Computed values

| Compound | Symmetry | Case | Theory | Remark | Result |
|---|---|---|---|---|---|
| BaNiO4Sr2 | C2/c | - | PBEsol+DMFT | - | max. long-lived d moment (PM state) 1.876 Bohr magnetons; maximum short-time (τ = 0) d-shell moment 1.920 Bohr magnetons |
| NRuV3 | Pm-3m | - | PBEsol+DMFT | - | max. long-lived d moment (PM state) 0.238 Bohr magnetons; maximum short-time (τ = 0) d-shell moment 1.846 Bohr magnetons; QP mass enhancement 1.341 |
| Co2IrTi3 | P4/mmm | - | PBEsol+DMFT | - | max. long-lived d moment (PM state) 0.471 Bohr magnetons; maximum short-time (τ = 0) d-shell moment 1.626 Bohr magnetons; QP mass enhancement 1.526 |
| B2TaTi | Amm2 | - | PBEsol+DMFT | - | max. long-lived d moment (PM state) 0.068 Bohr magnetons; maximum short-time (τ = 0) d-shell moment 1.560 Bohr magnetons; QP mass enhancement 1.059 |
| Heusler AlCo2Nb | - | +4.5% [001]/[110] shear strain | PBEsol+DMFT | - | max. long-lived d moment (PM state) 0.559 Bohr magnetons; maximum short-time (τ = 0) d-shell moment 1.708 Bohr magnetons; QP mass enhancement 2.038 |
| C2Mn2Sr | I4/mmm | - | PBEsol+DMFT | - | max. long-lived d moment (PM state) 0.974 Bohr magnetons; maximum short-time (τ = 0) d-shell moment 2.122 Bohr magnetons; QP mass enhancement 2.066 |
| CoGe2I6 | C2/m | - | PBEsol+DMFT | - | max. long-lived d moment (PM state) 2.942 Bohr magnetons; maximum short-time (τ = 0) d-shell moment 2.954 Bohr magnetons |
| AlMnSn | P42/mmc | - | PBEsol+DMFT | - | max. long-lived d moment (PM state) 1.453 Bohr magnetons; maximum short-time (τ = 0) d-shell moment 2.335 Bohr magnetons; QP mass enhancement 3.403 |
| HgMn3Te4 | P1 | uniaxial [010] strain of -1.5% | PBEsol+DMFT | - | max. long-lived d moment (PM state) 4.806 Bohr magnetons; maximum short-time (τ = 0) d-shell moment 4.827 Bohr magnetons |
| Co2PdPt5 | I4/mmm | uniaxial [001] strain of -1.2% | PBEsol+DMFT | - | max. long-lived d moment (PM state) 1.742 Bohr magnetons; maximum short-time (τ = 0) d-shell moment 1.968 Bohr magnetons; QP mass enhancement 3.885 |
| Ba3CaFe2O9 | P-3m1 | - | PBEsol+DMFT | not the ground state | max. long-lived d moment (PM state) 2.904 Bohr magnetons; maximum short-time (τ = 0) d-shell moment 3.167 Bohr magnetons |
| MoS2Se2V | P3m1 | at 1 GPa | PBEsol+DMFT | - | max. long-lived d moment (PM state) 0.521 Bohr magnetons; maximum short-time (τ = 0) d-shell moment 1.842 Bohr magnetons; QP mass enhancement 1.480 |
| Au2GaNi | P4/mmm | - | PBEsol+DMFT | - | max. long-lived d moment (PM state) 0.109 Bohr magnetons; maximum short-time (τ = 0) d-shell moment 0.984 Bohr magnetons; QP mass enhancement 1.417 |
| ZrNbB4 | Immm | - | PBEsol+DMFT | - | max. long-lived d moment (PM state) 0.059 Bohr magnetons; maximum short-time (τ = 0) d-shell moment 1.679 Bohr magnetons; QP mass enhancement 1.050 |
| MoNbSeTe3 | P3m1 | - | PBEsol+DMFT | - | max. long-lived d moment (PM state) 0.292 Bohr magnetons; maximum short-time (τ = 0) d-shell moment 1.789 Bohr magnetons; QP mass enhancement 1.189 |
| CrO2 | Pa-3 | - | PBEsol+DMFT | - | max. long-lived d moment (PM state) 1.985 Bohr magnetons; maximum short-time (τ = 0) d-shell moment 2.434 Bohr magnetons; QP mass enhancement 5.056 |
| CuSnF6 | P-1 | -4.5% uniaxial strain along [010], other dimensions held | PBEsol+DMFT | - | max. long-lived d moment (PM state) 0.969 Bohr magnetons; maximum short-time (τ = 0) d-shell moment 0.987 Bohr magnetons |
| MoNiO3 | R-3 | under biaxial strain of +1% in the (0001) plane | PBEsol+DMFT | - | max. long-lived d moment (PM state) 1.741 Bohr magnetons; maximum short-time (τ = 0) d-shell moment 1.846 Bohr magnetons |
| Au5Ni | P4/mmm | - | PBEsol+DMFT | - | max. long-lived d moment (PM state) 0.358 Bohr magnetons; maximum short-time (τ = 0) d-shell moment 1.000 Bohr magnetons; QP mass enhancement 1.704 |
| AlB2-type B2V | - | - | PBEsol+DMFT | - | max. long-lived d moment (PM state) 0.134 Bohr magnetons; maximum short-time (τ = 0) d-shell moment 1.761 Bohr magnetons; QP mass enhancement 1.188 |
| CoPt3Si8 | Pm-3m | - | PBEsol+DMFT | - | max. long-lived d moment (PM state) 0.038 Bohr magnetons; maximum short-time (τ = 0) d-shell moment 1.289 Bohr magnetons; QP mass enhancement 1.018 |
| LuRu | Pm-3m | - | PBEsol+DMFT | - | max. long-lived d moment (PM state) 0.082 Bohr magnetons; maximum short-time (τ = 0) d-shell moment 1.429 Bohr magnetons; QP mass enhancement 1.129 |
| Cu4SSeTe2 | P3m1 | under biaxial strain of +1% in the (10-10) plane | PBEsol+DMFT | - | max. long-lived d moment (PM state) 0.027 Bohr magnetons; maximum short-time (τ = 0) d-shell moment 0.475 Bohr magnetons; QP mass enhancement 1.015 |
| La2Rh3Pt | R-3m | - | PBEsol+DMFT | - | max. long-lived d moment (PM state) 0.075 Bohr magnetons; maximum short-time (τ = 0) d-shell moment 1.237 Bohr magnetons; QP mass enhancement 1.103 |
| Co3Ga4Mn | P4/mmm | uniaxial strain ∥ [001]: +3%, transverse dimensions constant | PBEsol+DMFT | - | max. long-lived d moment (PM state) 2.901 Bohr magnetons; maximum short-time (τ = 0) d-shell moment 3.225 Bohr magnetons |
| HfN2Ti | P-3m1 | - | PBEsol+DMFT | - | max. long-lived d moment (PM state) 0.089 Bohr magnetons; maximum short-time (τ = 0) d-shell moment 1.418 Bohr magnetons; QP mass enhancement 1.098 |
| BeMnO4Zn2 | I-42m | uniaxial [110] strain of -1.6% | PBEsol+DMFT | - | max. long-lived d moment (PM state) 4.816 Bohr magnetons; maximum short-time (τ = 0) d-shell moment 4.835 Bohr magnetons |
| Mo2NiRu | P4/mmm | - | PBEsol+DMFT | - | max. long-lived d moment (PM state) 0.075 Bohr magnetons; maximum short-time (τ = 0) d-shell moment 1.757 Bohr magnetons; QP mass enhancement 1.185 |
| C11b Ge2Mo | - | uniaxial [100] strain of -3.6% | PBEsol+DMFT | - | max. long-lived d moment (PM state) 0.088 Bohr magnetons; maximum short-time (τ = 0) d-shell moment 1.710 Bohr magnetons; QP mass enhancement 1.078 |
| AuCsMnTe2 | Cmme | - | PBEsol+DMFT | not the ground state | max. long-lived d moment (PM state) 4.818 Bohr magnetons; maximum short-time (τ = 0) d-shell moment 4.837 Bohr magnetons |
| BaMnOS | P21/m | biaxially strained by +2% in the (010) plane, cell otherwise fixed | PBEsol+DMFT | - | max. long-lived d moment (PM state) 4.752 Bohr magnetons; maximum short-time (τ = 0) d-shell moment 4.778 Bohr magnetons |
| Co2Ge2La | I4/mmm | - | PBEsol+DMFT | - | max. long-lived d moment (PM state) 0.285 Bohr magnetons; maximum short-time (τ = 0) d-shell moment 1.441 Bohr magnetons; QP mass enhancement 1.419 |